r²SCAN+rVV10//rev-vdW-DF2 gives splitting of chemisorbed CHC into adsorbed C2 and a hydrogen adatom on Si-terminated Mo3Si(110) (remark: the same calculation in rev-vdW-DF2 missed its lab check) a transition-state energy relative to the adsorbed reactant of 0.99 eV.
optB88-vdW//rev-vdW-DF2 predicts that Al(N(CH3)2)(CH3)2(ad) → Al(CH3)2(ad) + N(CH3)2(ad) on γ-TiAl(110) (Al termination) (remark: the same calculation in rev-vdW-DF2 missed its lab check; further bonds break past the saddle) has a transition-state energy relative to the adsorbed reactant of 0.70 eV and a transition-state level on the energy profile, with the gas-phase reactant as zero of -1.05 eV.
RPBE//rev-vdW-DF2 predicts that Si(CH3)(OH)* → SiCH3* + OH* on Mo(110) has a transition-state energy relative to the adsorbed reactant of 0.19 eV.
RPBE//rev-vdW-DF2 gives splitting of chemisorbed BBB into adsorbed B2 and a boron adatom on Si-terminated TaSi2(10-12) (remark: the surface itself rearranges; the saddle has no imaginary mode on a rigid slab) a transition-state energy relative to the adsorbed reactant of 0.42 eV.